Calculated properties

| Formula | Symmetry | Method | Theoretical widest gap near the Fermi level [eV] | Theoretical gap between filled and empty levels [eV] |
|---|---|---|---|---|
| N2 O3 Ti2 Zr1 | C2/m, No. 12 | vdW-DF2 | 1.917 | 1.917 |
| Cd1 Se18 Zn17 | Cm, No. 8 | HSE | 2.261 | 2.261 |